Calculated properties

Q: What does r2SCAN+rVV10 give for KSbSeS [#2]?
A: The shortest Sb–S bond length is 2.44 angstrom, the shortest Sb–Se bond length is 2.59 angstrom and the shortest K–S bond length is 3.18 angstrom.

Task: estimate the DFT-r2SCAN result for Ta4BTe5 [#12].
Answer: shortest Ta–B bond length 2.17 angstrom and shortest Ta–Te bond length 2.76 angstrom

Q: What does DFT-r2SCAN give for NbNiP2 [P63/mmc]?
A: The shortest Ni–P bond length is 2.30 angstrom and the shortest Nb–P bond length is 2.54 angstrom.

Q: What does r2SCAN+rVV10 give for BaMnSe2 [#14]?
A: The shortest Mn–Se bond length is 2.45 angstrom and the shortest Ba–Se bond length is 3.19 angstrom.

Task: estimate the DFT-r2SCAN result for NiPdVSe4 [#74].
Answer: shortest Pd–Se bond length 2.43 angstrom, shortest Ni–Se bond length 2.44 angstrom and shortest V–Se bond length 2.50 angstrom

Q: What does DFT-r2SCAN give for Y2C [P63/mmc]?
A: The shortest Y–C bond length is 2.47 angstrom.

Q: What does DFT-r2SCAN give for Hf3TiSb2As2 [#156]?
A: The shortest Ti–As bond length is 2.57 angstrom, the shortest Hf–As bond length is 2.66 angstrom, the shortest Ti–Sb bond length is 2.84 angstrom and the shortest Hf–Sb bond length is 2.92 angstrom.

Task: estimate the r2SCAN+rVV10 result for Cs3CaIn2Br9 [#164].
Answer: shortest In–Br bond length 2.79 angstrom, shortest Ca–Br bond length 2.84 angstrom and shortest Cs–Br bond length 3.95 angstrom

Task: estimate the r2SCAN+U result for ZnCoMnF6 [#163].
Answer: shortest Zn–F bond length 2.03 angstrom, shortest Co–F bond length 2.04 angstrom and shortest Mn–F bond length 2.14 angstrom

Q: What does r2SCAN+rVV10 give for Nb3Te4Se2 [P3m1]?
A: The shortest Nb–Se bond length is 2.64 angstrom and the shortest Nb–Te bond length is 2.79 angstrom.

Task: estimate the DFT-r2SCAN result for Sr5(AsO4)3(O2) [#176].
Answer: distance between nearest oxygen atoms 1.32 angstrom, shortest As–O bond length 1.69 angstrom and shortest Sr–O bond length 2.49 angstrom

Task: estimate the DFT-r2SCAN result for Sc4RhCu2Zn [#166].
Answer: shortest Sc–Rh bond length 2.75 angstrom, shortest Sc–Cu bond length 2.78 angstrom and shortest Sc–Zn bond length 2.84 angstrom